optB88-vdW//rev-vdW-DF2 gives Si<sub>3</sub>H<sub>8</sub>* → SiH<sub>3</sub>SiH<sub>2</sub>SiH<sub>2</sub>* + H* on CoSi(100) (Co/Si-terminated) with 3.2 nm⁻² of preadsorbed N,N'-dimethylacetamidinate (1.56 nm² cell, Me-amd: N,N'-dimethylacetamidinate) (remark: not checked against measurements; it may split as it lands; the layer rearranges into a lower form than its reference; the layer has a lower arrangement that the search missed) an energy of reaction with all species adsorbed separately of -0.35 eV.

r²SCAN+rVV10//rev-vdW-DF2 gives the reaction MoHCp2* → MoCp2* + H* on Si-terminated hexagonal MoSi2(10-11) (remark: this method puts whole depositions too far uphill; the surface itself rearranges) an energy of reaction with all species adsorbed separately of -0.81 eV.